DFT results

[r²SCAN+rVV10] R-3m Bi2Se3(0001) on I-4 InPS4(100): ideal work of separation (W_sep) = 0.160 J/m2, shortest interatomic distance across the interface = 3.38 Å, interface dipole potential = -0.0510 eV
[r²SCAN+rVV10] SrO(100) [Fm3̄m] with a Rh(100) [Fm3̄m] overlayer (remark: this method failed a lab check: work of separation): ideal work of separation (W_sep) = 1.35 J/m2
[r²SCAN+rVV10] P21/m V2O5(001) on Fm-3m PbF2(111): ideal work of separation (W_sep) = 0.241 J/m2, shortest interatomic distance across the interface = 3.00 Å, interface dipole potential = 0.426 eV
[r²SCAN+rVV10] R-3 BaSnF6(10-10) on P21 HfZrO4(001) [ferroelectric hafnia (100)]: ideal work of separation (W_sep) = 1.34 J/m2, shortest interatomic distance across the interface = 1.99 Å, interface dipole potential = -0.841 eV
[r²SCAN+rVV10] Ba₃MgNb₂O₉(112̄0) [P3̄m1] with a Rh(111) [Fm3̄m] overlayer (remark: this method failed a lab check: work of separation): ideal work of separation (W_sep) = 1.38 J/m2
[r²SCAN+rVV10] Pmn21 WTe2(001) on Fm-3m TaN(100), fit 2: ideal work of separation (W_sep) = 1.18 J/m2, shortest interatomic distance across the interface = 2.77 Å, contact potential difference Φ(film) − Φ(substrate) = 1.61 eV
[r²SCAN+rVV10] Ag₃AsS₃(112̄0) [R3c] with a TiRu(100) [Pm3̄m] overlayer (remark: this method failed a lab check: work of separation): ideal work of separation (W_sep) = 3.14 J/m2
[r²SCAN+rVV10] Ge(100) [Fd3̄m] with a Ga₂AsP(100) [P4̄m2] [zincblende (110)] overlayer, fit 3: ideal work of separation (W_sep) = 1.43 J/m2, shortest interatomic distance across the interface = 2.40 Å, interface dipole potential = 0.0222 eV
[r²SCAN+rVV10] Mg₂SiO₄(010) [Pnma] with a ZnO₂H₂(001) [P2₁2₁2₁] overlayer: ideal work of separation (W_sep) = 2.33 J/m2, shortest interatomic distance across the interface = 1.72 Å, interface dipole potential = 0.670 eV
[r²SCAN+rVV10] MgO(100) [Fm3̄m] with a SrSn₂As₂(0001) [R3̄m] overlayer (remark: this method failed a lab check: work of separation): ideal work of separation (W_sep) = 0.317 J/m2
[r²SCAN+rVV10] Ca₂SnO₄(111) [Pbam] with a MgGeO₃(110) [C2/c] overlayer: ideal work of separation (W_sep) = 1.47 J/m2, shortest interatomic distance across the interface = 1.94 Å, interface dipole potential = 1.74 eV
[r²SCAN+rVV10] AlTi₄N₃(0001) [P6₃/mmc] with a VN(100) [Fm3̄m] overlayer: ideal work of separation (W_sep) = 4.17 J/m2, shortest interatomic distance across the interface = 2.01 Å, contact potential difference Φ(film) − Φ(substrate) = -1.31 eV
[r²SCAN+rVV10] TbHg(100) [Pm3̄m] with a Ti₃AlC(100) [Pm3̄m] overlayer: ideal work of separation (W_sep) = 2.75 J/m2, shortest interatomic distance across the interface = 2.45 Å, contact potential difference Φ(film) − Φ(substrate) = 0.964 eV
[r²SCAN+rVV10] SrBi₂Ta₂O₉(100) [Cmc2₁] with a Zr₃Al₃C₅(0001) [P6₃/mmc] overlayer (remark: this method failed a lab check: work of separation): ideal work of separation (W_sep) = 3.18 J/m2
[r²SCAN+rVV10] AuSn(101̄0) [P6₃/mmc] with a Sn(101) [I4₁/amd] overlayer, fit 2: ideal work of separation (W_sep) = 1.04 J/m2, shortest interatomic distance across the interface = 2.85 Å, contact potential difference Φ(film) − Φ(substrate) = 0.00926 eV
[r²SCAN+rVV10] Co₂FeAl(111) [Fm3̄m] with a Mg(0001) [P6₃/mmc] overlayer: ideal work of separation (W_sep) = 2.79 J/m2, shortest interatomic distance across the interface = 2.53 Å, contact potential difference Φ(film) − Φ(substrate) = -0.204 eV
[r²SCAN+rVV10] Rh(111)/HfO₂(111) (baddeleyite type) (remark: this method failed a lab check: a work of adhesion's change between two substrates): separation work = 1.45 J/m2, work of adhesion (limited to the metal's work of cohesion) = 1.45 J/m2, Young–Dupré contact angle = 117 degrees
[r²SCAN+rVV10] Pnma NiGe(001) on P2/c ScTaO4(010) (remark: this method failed a lab check: work of separation): ideal work of separation (W_sep) = 0.660 J/m2
[r²SCAN+rVV10] Cu(110) [Fm3̄m] with a Ta₅Si₃(110) [I4/mcm] overlayer: ideal work of separation (W_sep) = 4.29 J/m2, shortest interatomic distance across the interface = 2.32 Å, contact potential difference Φ(film) − Φ(substrate) = -0.434 eV
[r²SCAN+rVV10] NiO(100) [Fm3̄m] with a ZnTe(100) [F4̄3m] overlayer: ideal work of separation (W_sep) = 0.914 J/m2, shortest interatomic distance across the interface = 2.01 Å, interface dipole potential = 0.756 eV
[r²SCAN+rVV10] RbO(011) [Immm] with a MgF₂(100) [P4₂/mnm] overlayer: ideal work of separation (W_sep) = 0.239 J/m2, shortest interatomic distance across the interface = 2.83 Å, interface dipole potential = 0.954 eV
[r²SCAN+rVV10] Rb₂S₃(110) [Cmc2₁] with a LiBr(100) [Fm3̄m] overlayer: ideal work of separation (W_sep) = 0.220 J/m2, shortest interatomic distance across the interface = 2.45 Å, interface dipole potential = 0.873 eV
[r²SCAN+rVV10] BaSnO₃(100) [Pm3̄m] with a LaP(100) [Fm3̄m] overlayer: ideal work of separation (W_sep) = 2.74 J/m2, shortest interatomic distance across the interface = 2.53 Å, interface dipole potential = 0.0338 eV
[r²SCAN+rVV10] MoTe₂(0001) [P6₃/mmc] with a LiO(0001) [P6₃/mmc] overlayer: ideal work of separation (W_sep) = 0.371 J/m2, shortest interatomic distance across the interface = 3.00 Å, interface dipole potential = -1.21 eV